Simulation summary

At the r2SCAN level, tetragonal Be2HgSe4Zn [No. 82] shows a frequency of the lowest Γ-point optical mode (negative values denote imaginary frequencies) of 55.96 cm⁻¹, a relative permittivity εr (electronic contribution, averaged over directions) of 6.894, a static refractive index n(0) averaged over directions of 2.626 and a signed birefringence (nε − nω) of -0.117.

According to SevenNet-0 (machine-learned potential), tetragonal In2SnTe [No. 122] has a frequency of the lowest Γ-point optical mode (negative values denote imaginary frequencies) of 40.62 cm⁻¹.